Calculated properties

| compound | system | theory | remark | reaction energy of the ligand's uptake [eV] |
|---|---|---|---|---|
| amorphous Al2O3 with 7.2 F per nm² | reaction Al(NMe2)* + F* + Ga(NMe2)3(g) → Al(NMe2)2* + GaF(NMe2)2(g) at a top Al atom (originally bonded to 2 O and 2 F), 1.11 nm² cell | rev-vdW-DF2//r2SCAN+rVV10 | not checked against measurements; a state may be metastable; one patch of a glass that a learned potential made; the surface is metastable, as it has a lower form | 0.37 |
| α-AlF3(01-12) at its fivefold site | reaction Al(Me2amd)* + F* + H(Me2amd)(g) → Al(Me2amd)2* + HF(g) (Me2amd = N,N'-dimethylacetamidinate) at a top Al atom (originally bonded to 5 F), 1.92 nm² cell | HSE06-D3(BJ)//r2SCAN+rVV10 | not checked against measurements; a state may be metastable | 1.90 |
| glassy AlOF | reaction Al(PMe3)* + PMe3(g) → Al(PMe3)2* at a top Al atom (originally bonded to 4 F and 2 O), rebuilt surface, 1.39 nm² simulation cell | r2SCAN+rVV10 | not checked against measurements; a state may be metastable; one site of one small amorphous model | 0.21 |
| HfF4(100) | reaction Hf(OCH3)2* + F* + CH3OH(g) → Hf(OCH3)3* + HF(g) at a top Hf atom (originally bonded to 6 F), 1.52 nm² cell | HSE06-D3(BJ)//r2SCAN+rVV10 | not checked against measurements; a state may be metastable | 0.43 |
| β-phase ZrF₄(-111) | reaction Zr* + F* + SiBr4(g) → ZrBr* + SiFBr3(g) at a top Zr atom (originally bonded to 6 F), 1.80 nm^2 surface supercell | HSE06-D3(BJ)//r2SCAN+rVV10 | not checked against measurements | -0.24 |
| F-covered monoclinic HfO₂(-111), 18.3 F atoms/nm² | reaction HfBr3* + F* + HBr(g) → HfBr4* + HF(g) at a top Hf atom (originally bonded to already come out onto the surface, 6.3 Å from its site, and has 6 F), rebuilt surface, 1.31 nm² simulation cell | HSE06-D3(BJ)//r2SCAN+rVV10 | not checked against measurements; a state may be metastable; the surface has many rebuilt forms, and lower ones may exist; the surface is metastable, as it has a lower form | 0.33 |
| unmodified β-Ga₂O₃(010) surface | reaction Ga(Me2amd)2* + H(Me2amd)(g) → Ga(Me2amd)3* + H* (on O) (Me2amd = N,N'-dimethylacetamidinate) at a top Ga atom (originally bonded to 3 O), 1.37 nm^2 surface supercell | ωB97M-V//r2SCAN+rVV10 | not checked against measurements; a state may be metastable; crowded by its periodic images; the surface is metastable, as it has a lower form | -1.57 |
| fluorinated wz-ZnO(10-10), 11.9 F nm⁻² | reaction Zn* + F* + H2(g) → ZnH* + HF(g) at a top Zn atom (originally bonded to 4 F and 1 O), 1.34 nm^2 surface supercell | ωB97M-V//r2SCAN+rVV10 | not checked against measurements; a state may be metastable; the surface is metastable, as it has a lower form | 1.02 |
| amorphous HfF4 | reaction Hf* + F* + Zn(C2H5)2(g) → Hf(C2H5)* + ZnF(C2H5)(g) at a top Hf atom (originally bonded to 6 F), 1.39 nm² cell | rev-vdW-DF2//r2SCAN+rVV10 | not checked against measurements; one site of one small amorphous model | 0.99 |
| F-covered monoclinic HfO₂(-111), 18.3 F atoms/nm² | reaction Hf* + F* + HNMe2(g) → Hf(NMe2)* + HF(g) at a top Hf atom (originally bonded to already come out onto the surface, 6.3 Å from its site, and has 6 F), rebuilt surface, 1.31 nm² simulation cell | rev-vdW-DF2//r2SCAN+rVV10 | not checked against measurements; the surface has many rebuilt forms, and lower ones may exist; the surface is metastable, as it has a lower form | 0.90 |
| LaF₃(0001) | reaction La* + CO(g) → La(CO)* at a top La atom (originally bonded to 9 F), 1.33 nm^2 surface supercell | ωB97M-V//r2SCAN+rVV10 | not checked against measurements | -0.36 |
| ZnF₂(110) | reaction Zn(py)* + pyridine(g) → Zn(py)2* (py = pyridine) at a top Zn atom (originally bonded to 5 F), 1.65 nm^2 surface supercell | HSE06-D3(BJ)//r2SCAN+rVV10 | not checked against measurements; a state may be metastable | -0.56 |